crystal	case	theory	remark	closest Cl(ads)–Al(surf) contact [Å]
additional Cl atom adsorbed on the Al-terminated (110) surface of Al₃Ta carrying 8.6 preadsorbed Cl per nm²	1.4 nm² cell	rev-vdW-DF2	the surface itself rearranges; an adsorbed state may be short-lived; the layer has a lower arrangement that the search missed; may include a further rebuilding of the surface	2.19